Computed values

Within ωB97M(2)//PBE0-D3(BJ), the gas-phase reaction AuMe(PF3) → AuMe + PF3 (remark: this method missed its lab check) is found to have a bond dissociation enthalpy at 298 K of 145.6 kJ/mol.
Within ωB97M-V//ωB97X-D3(BJ), loss of Cl⁺ from gas-phase WF₅Cl⁺ leaving neutral WF₅ (remark: not checked against measurements) is found to have a dissociation energy at 0 K of 4.49 eV.
The reaction Ru(chd)(CO)3 → Ru(chd)(CO)2* + CO* (Ru(chd)(CO)3 = tricarbonyl(1,3-cyclohexadiene)ruthenium) at a full inhibitor layer of butanal (bound by butanal → C4H7O* + ½ H2; 5.6 per nm²), less one molecule per cell, on clean TiN(100) surface (1.78 nm² supercell, gas pressure 10 Pa) was studied in transition-state theory on optB88-vdW//r²SCAN+rVV10 (remark: not checked against measurements; its electronic state is in doubt; the product can fall back, so it assumes a further step that takes 1 s; with estimated vibrations), where its log10 of the net rate per site in s⁻¹, ignoring competing reactions (150 °C) equals -22.1, its log10 of the net rate per site in s⁻¹, ignoring competing reactions (250 °C) equals -20.8 and its log10 of the net rate per site in s⁻¹, ignoring competing reactions (350 °C) equals -19.9.
Interstitial Al (Alᵢ) in macedonite (PTO) was studied in r²SCAN with HSE06 band edges (remark: a lower state may be missing; such peaks were too low in GaN), where its emission peak if radiative (hole capture at charge +2) equals 1.82 eV.
The reaction B-C + H2O → B-OH + H-C of one molecule with one B-C bond in H-containing amorphous SiBCN (8 at.% H, simulated as Si₂₈B₂₄N₅₄C₈H₁₀) (lowest obtained in a survey of bonds of the same type) was studied in rev-vdW-DF2 on r²SCAN+rVV10 geometries (remark: barely checked against measurements; the glass is a bond-switching model; this glass's gap and easiest reactions may be those of defects; probably about 0.2 eV too low, to judge by coupled cluster on molecules; the molecule may have easier ways to react), where its transition-state energy (relative to the free gas and the empty glass) equals -0.04 eV.
Within HSE06 on r²SCAN geometries, an O atom (bonded to 2 In and 1 Ga; 1.81 Å from the defect) at an O vacancy (charge +2; the missing O was bonded to 1 In, 1 Ga and 1 Zn; nearest metals In at 1.9 Å, Zn at 2.0 Å, Ga at 2.5 Å, Ga at 3.1 Å and Ga at 3.3 Å) in amorphous InGaZnO4 (cooled at 270 K/ps) (remark: such values missed their lab check; a learned potential made the glass) is found to have a quadrupole coupling C_Q of ¹⁷O of 6.07 MHz.
Within r²SCAN, Tl replacing Al at the I_1 fault, (0001) plane, in hexagonal aluminum nitride (AlN) (space group P6₃mc, No. 186) (defect charge of 0) is found to have a Bader charge of Tl (on the site nearest the fault plane) of 1.13 e, a distance from Tl to its nearest atom (on the site nearest the fault plane) of 2.159 Å, a Bader charge of Tl (far from the fault) of 1.14 e, a distance from Tl to its nearest atom (far from the fault) of 2.158 Å and a relaxation volume (far from the fault) of 11.4 Å³.
Within transition-state theory on CCSD(T)//ωB97M-V, the gas-phase reaction TaHI4 → TaI3 + HI (remark: not checked against measurements; the saddle lies below the separated products; the products need a change of spin) is found to have a log10 of the high-pressure rate constant in s⁻¹ (200 °C) of -11.2, a log10 of the high-pressure rate constant in s⁻¹ (300 °C) of -6.9 and a log10 of the high-pressure rate constant in s⁻¹ (400 °C) of -3.8.
Within r²SCAN on r²SCAN+rVV10 geometries, one Kr atom in hydrogenated amorphous silicon carbide (SiC:H) with 42% H (modelled as Si40C44H60) (at one cell's bottleneck, centred 1.64 Å from the nearest atom of the undisturbed glass, closest contact Kr to H 2.08 Å) (remark: not checked against measurements; the glass is a bond-switching model) is found to have a barrier to permeation (highest point of the easiest path through the glass, relative to the free gas) of 2.23 eV and a barrier to diffusion (highest point of the easiest path through the glass, relative to the lowest site) of 1.72 eV.
Within r²SCAN+rVV10, HBr adsorbed at the bare (1̄11) face of monoclinic ZrO₂ (adsorbed as the whole molecule, 0.75 per square nanometre) (remark: at best metastable, as a reacted form is lower in r2SCAN+rVV10) is found to have a deformation energy of the surface of 0.04 eV, a deformation energy of the adsorbate of 0.00 eV, an interaction energy of the deformed adsorbate and surface of -0.51 eV, a nonlocal dispersion term of the adsorption energy of -0.17 eV, a zero-point energy change on adsorption of 0.04 eV and a highest harmonic wavenumber of the adsorbate of 2595 cm-1.
Within RPBE//r²SCAN+rVV10, the etch reaction ScF3(s) + Hacac(g) → ScF2(acac)(g) + HF(g) of bulk ScF3 (space group Pm-3m) (remark: only r2SCAN+rVV10 has a lab check's verdict) is found to have an overall reaction energy per atom removed of 1.81 eV.
An O atom (in Cl2HHfO; bonded to H and Hf; accepting an H bond from O) of the adsorbed product of the step O-HfCl3* + H2O → O-HfCl2(OH)* + HCl (earlier: HfCl4 binds at O-H and loses Cl as HCl) on hydroxylated α-Al₂O₃(0001) slab carrying 15.3 bridging OH groups per square nanometer of surface (coverage = 0.73/nm2) was studied in PBEsol ΔSCF on r²SCAN+rVV10 geometries (remark: not checked against measurements; the product may have lower forms), where its core-level O 1s binding-energy shift (relative to O bonded to 2 H in gaseous H2O) equals -4.07 eV.